Calculated properties

At the r2SCAN+rVV10 level, an unsupported 5-cation-layer ZrO2 (111) slab cleaved from the cubic Fm-3m phase (bare, held to its symmetry) (remark: not checked against measurements; keeps its phase only while its symmetry is held; the k-mesh can miss a band edge) shows an ionisation energy I (mean of top and bottom faces) of 7.21 eV, an E_vac − E_CBM averaged over both faces of 3.17 eV and a calculated band gap (counting any surface states) of 4.04 eV. At the one-shot HSE06 on r2SCAN+rVV10 orbitals and geometries level, a vacuum-separated HfO2 (001) slab containing 6 cation planes and constructed from the non-centrosymmetric orthorhombic structure (space group Pca2_1) (polar axis c, 1×2 cell, with 1 × (OH⁻ added on the positive face and H⁺ added on the negative face) per 52 Å² cell) (remark: not checked against measurements; sensitive to the arrangement of H; the k-mesh can miss a band edge) shows an ionization potential E_vac − E_VBM at the positively polarized surface of 8.81 eV, an IP (P⁻ surface) of 8.05 eV, an electron affinity (positive polarization face) of 3.28 eV, an Eea (negatively polarised face) of 2.52 eV and a calculated band gap (counting any surface states) of 5.53 eV. At the one-shot HSE06 on r2SCAN+rVV10 orbitals and geometries level, a free-standing (010) film of 6 cation layers cut from monoclinic (P21/c) Hf0.5Zr0.5O2 (Hf and Zr in alternate planes, with 4 H2O taken up on each face per 27 Å² cell) (remark: not checked against measurements; some molecules are loosely bound and turn easily; sensitive to the arrangement of H; the k-mesh can miss a band edge) shows an ionisation potential referenced to the higher of the two faces' vacuum levels of 7.63 eV, an ionization energy of the surface with the lower vacuum level of 6.45 eV, an EEA on the high-vacuum-level side of the film of 2.03 eV, an E_vac − E_CBM on the side where the vacuum level is lower of 0.85 eV and a calculated band gap (counting any surface states) of 5.60 eV.